First-principles data

Ru(0001) (clean surface), surface Ru atom (bonded to 9 Ru, and to Cl and Al of the adsorbate; level with the adsorbate-free surface's top heavy atom) beside reacted AlCl3 (split into AlCl2 (on Ru) and Cl (on Ru)), adsorbed at an areal density of 0.99/nm²; RPBE ΔSCF on r²SCAN+rVV10 geometries (remark: its lab check passed, but had no case like this; other products may be lower); binding energy of the Ru 3d5/2 photoemission line (zero at the Fermi level, calibrated using one measured line) 279.80 eV; Ru 3d5/2 binding energy shift relative to the substrate peak -0.19 eV